Simulation summary

| formula | space group | functional | remark | result |
|---|---|---|---|---|
| orthorhombic Ca2CoCuN2 | No. 47 | LDA | - | net spin moment 0.00 μB per atom |
| hexagonal La2GaAl2Ge | No. 187 | HSE06 | doubtful: it includes the strain energy of another functional's geometry | E_f -0.78 eV atom⁻¹ |
| monoclinic TiRh2Al5 | No. 8 | r2SCAN+rVV10 | - | average volume per atom 14.7 Å³/atom |
| orthorhombic Hf2ZrPd4Ge2Si2 | No. 71 | r2SCAN+rVV10 | - | E_f -0.87 eV atom⁻¹ |